Simulation summary

r2SCAN+rVV10 gives the etch step (*O)2SiF2 + NF3(g) → (*O)SiF3 + *ONF2 (NF3 breaking the Si-O back bond) on SiO2 (amorphous, F coverage 4.1 nm⁻²) (at the silicon atom that originally has 1.56 and 1.58 Å Si-F bonds and 1.60 and 1.61 Å Si-O bonds, losing the 1.61 Å bond, 1.45 nm² per cell) (remark: not checked against measurements; one patch of a glass that a learned potential made; one site of one small amorphous model; the surface is metastable, as it has a lower form) a binding energy of the reactant to the surface (negative if bound) of -0.32 eV, a reaction energy from separated reactants to product of -0.29 eV and an energy change on forming the product from the separated reactants at the most favourable site identified of -0.43 eV.